DFT results

HSE06 run on substitutional Ga on an Si site near the amorphous SiO2/amorphous InGaZnO4 interface, at a depth of 1.8 Å in amorphous SiO2 from interface 2, 4-fold coordinated by O (remark: one site in one model; involves a charge at which the stack's own anions bond to each other; not converged with the cell's size; this method missed its lab check) finished: (+1/-1) charge transition level above the VBM of amorphous InGaZnO4 = 0.88 eV, EC − Et (+1/-1, a-InGaZnO4) = 1.75 eV, (+1/-1) charge transition level above the VBM of amorphous SiO2 = 1.92 eV, EC − Et (+1/-1, a-SiO2) = 5.55 eV